Simulation summary

r2SCAN gives the Li_{Ga}–F_{i} pair in wurtzite GaN (space group P63mc, no. 186) (defect charge of -1) a Bader partial charge q on one nitrogen atom lying 2.0 Å from the defect center of -1.61 e, an average Bader charge of 2 N atoms 2.2 Å from the defect center of -1.65 e, a Bader partial charge q on one nitrogen atom lying 2.3 Å from the defect center of -0.83 e, an average Bader charge of 2 Ga atoms 3.0 Å from the defect center of 1.62 e, a Bader partial charge q on one gallium atom lying 3.1 Å from the defect center of 1.64 e and a Bader partial charge q on one gallium atom lying 3.2 Å from the defect center of 1.62 e.
r2SCAN on r2SCAN+rVV10 geometries predicts that an N atom (in C4H13MoN2O; bonded to 2 C and Mo; one of 2 alike) of the adsorbed product of the step O-Mo(NMe2)3* + H2O → O-Mo(NMe2)2(OH)* + HNMe2 (earlier: Mo(NMe2)4 binds at O-H and loses NMe2 as HNMe2) on (101) face of alpha-cristobalite SiO2 carrying 4.9 hydroxyls per square nanometre as single silanols (adsorbed at a surface density of 0.61 × 10¹⁴ per cm²) (remark: not fully relaxed in its magnetic state; the product may have lower forms) has a Bader effective charge of nitrogen in the ground state of -1.12 e, a Bader charge on N in the core-hole state, including the charge of the hole of -1.12 e, an increase in the adsorbate's Bader electron population with the core hole (an overestimate of the charge transfer) of 0.16 and a spread of initial-state N 1s binding-energy shifts over like sites (maximum minus minimum) of 0.12 eV.
r2SCAN on r2SCAN+rVV10 geometries gives an N atom (in N2, which has no bond to the surface; bonded to N; one of 2 alike) of reacted N2O (split into N2 (with no bond to the surface) and O (on Si)) on Cl-terminated Si0.5Ge0.5(100)-(2×1) (one Cl per dimer atom) (adsorbed at a surface density of 0.82 × 10¹⁴ per cm²) (remark: one random arrangement of the alloy; other products may be lower; less sure, as electrons probably drifted into a level that the hole pulls down; a charge-transfer final state, so the main line may lie higher) a Bader charge on N in the core-hole state, including the charge of the hole of -0.56 e and an increase in the adsorbate's Bader electron population with the core hole (an overestimate of the charge transfer) of 0.53.